First-principles data

Calculations on monoclinic Ba₂WAuO₆ (C2/m) with hybrid DFT (HSE06) yield a calculated VBM–CBM gap of 0.00 eV.